{"formula": "NaAgF₂", "sg": "C2/m", "case": "(100) surface, film 8.2 angstroms in thickness", "xc": "PBEsol", "ionization potential (IP) [eV]": 5.8}
{"formula": "aluminium antimonide", "sg": "P4₂/mnm", "case": "(001) surface, film 10.9 angstroms in thickness", "xc": "LDA", "ionization potential (IP) [eV]": 5.0, "lab value": "AlSb (F-43m): ionisation energy = 5.2 eV"}
{"formula": "Zr₂NiS₄", "sg": "Cm", "case": "(010) surface, film 5.5 angstroms in thickness", "xc": "SG4", "ionization potential (IP) [eV]": 4.5}
{"formula": "LiLuS₂", "sg": "I4₁/amd", "case": "(001) surface, film 8.1 angstroms in thickness", "xc": "HISS+SOC", "ionization potential (IP) [eV]": 5.9}